Calculated properties

## NaB2H7 (C2)
r2SCAN meta-GGA results
D_calc: 0.97 g cm⁻³
energy above the convex hull of competing phases: 47 meV per atom
cohesion energy: 3.21 eV atom⁻¹